Crystal & Case & Functional & Remark & Result \\
\hline
Si substituting for one Ni atom at a depth of 0.5 Å in Ni/Si-terminated NiSi(111) & cell edges b₀ < a₀ < c₀ & rev-vdW-DF2 & a host atom moved far off its site & Si height above the topmost atoms of the clean surface -0.53 Å; off-centre displacement of the silicon atom 0.14 Å; Si–Ni nearest-neighbour distance 2.40 Å; Si–Si separation to the closest silicon atom 2.46 Å; atoms-in-molecules (AIM) charge of silicon 0.12 e; largest host-lattice atomic displacement u$_{max}$ 1.28 Å \\
Si_Nb in NbSi$_{2}$(10-12) (Si termination, depth 0.7 Å) & - & rev-vdW-DF2 & metastable, as a structure with a displaced host atom lies lower & Si height above the topmost atoms of the clean surface -0.82 Å; off-centre displacement of the silicon atom 0.48 Å; Si–Si separation to the closest silicon atom 2.51 Å; Si–Nb nearest-neighbour distance 2.91 Å; atoms-in-molecules (AIM) charge of silicon -0.01 e; largest host-lattice atomic displacement u$_{max}$ 0.95 Å \\
Al/Ru-terminated RuAl(110) with one Ru atom in the outermost plane replaced by Si & - & rev-vdW-DF2 & - & Si height above the topmost atoms of the clean surface -0.12 Å; off-centre displacement of the silicon atom 0.11 Å; Si–Al nearest-neighbour distance 2.63 Å; Si–Ru nearest-neighbour distance 2.79 Å; atoms-in-molecules (AIM) charge of silicon -0.80 e; largest host-lattice atomic displacement u$_{max}$ 0.21 Å \\
substitutional Si impurity at a lattice site 2.2 Å beneath the (110) surface of Nb & - & rev-vdW-DF2 & - & Si height above the topmost atoms of the clean surface -2.31 Å; off-centre displacement of the silicon atom 0.06 Å; Si–Nb nearest-neighbour distance 2.80 Å; atoms-in-molecules (AIM) charge of silicon -0.88 e; largest host-lattice atomic displacement u$_{max}$ 0.13 Å \\
Rh(100) with one top-layer Rh atom replaced by Si & - & rev-vdW-DF2 & - & Si height above the topmost atoms of the clean surface -0.16 Å; off-centre displacement of the silicon atom 0.16 Å; Si–Rh nearest-neighbour distance 2.54 Å; atoms-in-molecules (AIM) charge of silicon 0.54 e; largest host-lattice atomic displacement u$_{max}$ 0.05 Å \\
silicon replacing one aluminum atom in the outermost layer of the (110) surface of NiAl terminated by aluminum and nickel & - & rev-vdW-DF2 & - & Si height above the topmost atoms of the clean surface -0.12 Å; off-centre displacement of the silicon atom 0.12 Å; Si–Ni nearest-neighbour distance 2.41 Å; Si–Al nearest-neighbour distance 2.89 Å; atoms-in-molecules (AIM) charge of silicon 0.07 e; largest host-lattice atomic displacement u$_{max}$ 0.09 Å \\
Si in place of one N atom 4.8 Å below the N-terminated ε-TaN(10-11) surface & - & rev-vdW-DF2 & - & Si height above the topmost atoms of the clean surface -4.75 Å; off-centre displacement of the silicon atom 0.14 Å; Si–Ta nearest-neighbour distance 2.27 Å; atoms-in-molecules (AIM) charge of silicon -0.39 e; largest host-lattice atomic displacement u$_{max}$ 0.32 Å \\
single Si_Ir defect on a site 2.2 Å under the stepped (211) surface of Ir & - & rev-vdW-DF2 & - & Si height above the topmost atoms of the clean surface -2.28 Å; off-centre displacement of the silicon atom 0.06 Å; Si–Ir nearest-neighbour distance 2.52 Å; atoms-in-molecules (AIM) charge of silicon 1.10 e; largest host-lattice atomic displacement u$_{max}$ 0.14 Å \\